Computed values

Mg3IrO6 (#14)
functional: HSE06
calculated band gap: 1.53 eV

ZrNb2O7 (#13)
functional: r²SCAN+rVV10
calculated band gap: 3.25 eV

botallackite (dicopper chloride trihydroxide)
functional: HSE06
calculated band gap: 3.54 eV

Ni2MnSe3 (Pmmn)
functional: r²SCAN+rVV10
calculated band gap: 0.00 eV

Cu5FeSc4Ga2O13 (P-6m2)
functional: r²SCAN+U
calculated band gap: 1.25 eV

ScMg3TiSb4 (Pmn21)
functional: r²SCAN+rVV10
calculated band gap: 0.00 eV

Ba6AuScHf2Ge2O18 (#139)
functional: HSE06
calculated band gap: 2.67 eV

MgSc4ON4 (#87)
functional: r2SCAN
calculated band gap: 1.13 eV